DFT results

[r²SCAN] hexagonal Cu₆Sr₂As₃ [P6̄2m]: heat of formation = -0.46 eV/atom